Calculated properties

compound & symmetry & system & theory & remark & result \\
\hline
WZrTe₈ & P422 & - & optB86b-vdW & doubtful: it includes the strain energy of another functional's geometry & formation enthalpy -0.26 eV/atom \\
rock-salt lanthanum monophosphide & - & -2.4% (001) biaxial strain & PBE & - & minimum optical phonon frequency ω_min at the Γ point (imaginary modes negative) 128.7 1/cm \\